First-principles data

With SCAN, we obtain for TaHfC2 (P2/m) (P2/m order) a density of states within about 0.4 eV of the Fermi level of 0.241 states/eV per atom.
With DFT-PBE, we obtain for Co4NbTa (P-3m1) a density of states within about 0.4 eV of the Fermi level of 1.472 states/eV per atom, a spin polarisation near the Fermi level of -9.06 % and a largest spin moment on one atom of 0.805 μB.